Simulation summary

1. Te4AsP3Se2 in Cm: r2SCAN+D3(BJ) mean electron mass 0.15 electron masses
2. CrRh4 in I4/mmm, no. 139: DFT (LDA) volume 12.8 Å³ per atom
3. SnGe3Se8 in P-4, no. 81: PET-MAD-S 1.6 (machine-learned potential) energy of formation -0.33 eV per atom
4. Ta2Nb3Mn in R-3m: AM05 (remark: doubtful: it includes the strain energy of another functional's geometry) energy of formation 0.04 eV per atom
5. Zn6SeSTe4 in I222: DFT (PBEsol) volume 22.9 Å³ per atom
6. PbRu2O6 in P-31m, no. 162: SevenNet-l3i5 (machine-learned potential) volume 14.0 Å³ per atom
7. Sc2SSe2 in Immm, no. 71, -1.5% equibiaxial strain in (001): DFT (r2SCAN) calculated smallest direct gap 1.201 eV
8. YVOSe2 in C2/m, no. 12: MACE-MPA-0 (machine-learned potential) lowest optical phonon at the zone centre (negative if imaginary) 60.58 cm⁻¹
9. Cs2Al2As2S in C2/m, no. 12, P = 4 GPa: hybrid DFT (HSE06) (remark: without LO-TO splitting) top optical phonon 459 cm⁻¹
10. scheelite-type calcium molybdate in I41/a, no. 88, under uniaxial strain of +1% in the [001] direction: MACE-MPA-0 (machine-learned potential) energy relative to the unstrained cell 0.375 meV/atom, uniaxial stress, positive in tension 0.866 GPa
11. V7W in I4/mmm: DFT (r2SCAN) lowest optical phonon at the zone centre (negative if imaginary) 135.5 cm⁻¹
12. PdAl2 in Fm-3m, no. 225, +1.2% equibiaxial strain in (001): MEAM (force field) energy relative to the unstrained cell 1.564 meV/atom, mean in-plane stress, positive in tension 1.333 GPa
13. CaScZnGa in F-43m, no. 216: SCAN+rVV10 volume 20.7 Å³ per atom
14. BaAl2AgSi in I4mm, no. 107: DFT (PBEsol) bulk modulus 67 GPa
15. K3Y2LuTe6 in C2/m, no. 12: hybrid DFT (HSE06) hole mass (harmonic mean over directions) 0.339 m_e, shear modulus (Hill average) 18.54 GPa, Young's modulus (Hill average) 46.00 GPa, highest zone-centre vibration of the computed cell 176.9 cm⁻¹, energy of mixing from KLuTe2 and KYTe2 in the R-3m structure 0.419 meV/atom, Poisson's ratio (Hill average) 0.240
16. Na3AlP2 in Ibam, no. 72: r2SCAN+D3(BJ)-ATM mean electronic relative permittivity 5.686, long-wavelength refractive index (mean over directions) 2.385